{"compound": "tungsten molybdenum nitride (WMo7N8)", "space_group": "Cm", "system": "neutral missing molybdenum atom (v_Mo) (site 3 of 5), 32-atom supercell, referenced to the pure elements", "method": "GGA-PBE", "formation energy [eV]": 0.80}